Simulation summary

Within r2SCAN+rVV10, RuTl₃Cl₇ (Cm, monoclinic) is found to have a nearest-neighbour Ru–Cl distance of 2.31 Å and a nearest-neighbour Tl–Cl distance of 2.78 Å. Within DFT-r2SCAN, Sc$_{3}$Pd$_{4}$Sn (P4/mmm, No. 123) is found to have a volume per atom of 17.8 Å^3/atom. Within DFT-r2SCAN, ZrNb3Ir6 (P21/m) is found to have an electronic density of states at the Fermi level N(E$_{F}$) of 0.56 per eV per atom. FrNaAg2Po2 (P-3m1) was studied in r2SCAN+rVV10, where its nearest-neighbour Ag–Po distance equals 2.93 Å, its nearest-neighbour Na–Ag distance equals 3.13 Å and its nearest-neighbour Fr–Po distance equals 3.95 Å.